Simulation summary

formula	space group	system	theory	remark	result	experimental value
AlPOTeSe2	P1	-	r2SCAN+D3(BJ)	doubtful: it includes the strain energy of another functional's geometry	energy of mixing ΔE_mix (reference states: AlPOSe3 and AlPOTe3, both in space group P1) 5.648 meV atom⁻¹	-
ordered AlAs0.4P0.6	R3m	(0001) biaxial strain, ε = -1.5%	GGA-PBEsol	-	strain energy Es 5.387 meV atom⁻¹; direction-averaged in-plane stress σip (positive for tension) -2.741 GPa	-
YScPdCu	Amm2	-	r²SCAN	-	EPC constant λ 0.351; mean free path le of conduction electrons at 300 K 6.001 nm	-
AlGaMgSeS2Te	P1	(001) biaxial strain, ε = +0.8%	GGA-PBEsol	without LO-TO splitting	highest Γ-point phonon frequency 430 cm⁻¹	-
L10 FeNi	P4/mmm	uniaxial [100] strain of -1.5%	GGA-PBEsol	-	N(E) within ~0.2 eV of EF 0.632 states/eV per atom; spin polarization near EF -25.75 %; largest atomic spin magnetic moment 2.553 Bohr magnetons; strain energy Es 2.586 meV atom⁻¹; uniaxial stress (tension positive) -4.692 GPa	unstrained Fe0.5Ni0.5 (alloy, Fm-3m): ordered moment = 2.6 μB (for Fe, neutron diffraction and magnetometry)
Sn3Zn2Ba	P6/mmm	-	r2SCAN+SOC	-	volume 26.7 Å³ per atom	-
ordered LaSb0.75As0.25	Pm-3m	-	DFT-LDA	-	calculated E_gap 0.00 eV	-
HfNb2O7	Pa-3	-	GGA-PBEsol	-	stiffness matrix element C44 23.56 GPa; Poisson's ratio (Voigt–Reuss–Hill average) 0.285; polycrystalline longitudinal sound velocity 4.765 km/s; S-wave velocity of the polycrystalline material 2.612 km/s; Debye characteristic temperature from elastic data 322.4 K	-